First-principles data

| compound | case | method | remark | Ru 3d5/2 XPS peak position on a Fermi-referenced binding-energy scale calibrated with one measured line [eV] | Ru 3d5/2 chemical shift referenced to the substrate's own Ru 3d5/2 line [eV] | Ru 3d5/2 initial-state shift vs. the substrate line [eV] | final-state contribution to the Ru 3d5/2 core-level shift relative to the substrate peak [eV] |
|---|---|---|---|---|---|---|---|
| Ru(0001), with a quarter layer of O in hcp hollows (2×2) | surface Ru atom (bonded to O and 9 Ru, and to N of the adsorbate; 1.1 Å below the adsorbate-free surface's top heavy atom; one of 2 alike) beside the adsorbed product of the step N2H4 → NHNH2* + H* (N2H4 dissociates at a bond to H), coverage 0.99 per nm² | r²SCAN ΔSCF on r²SCAN+rVV10 geometries | the product may have lower forms | 280.33 | 0.33 | 0.31 | 0.02 |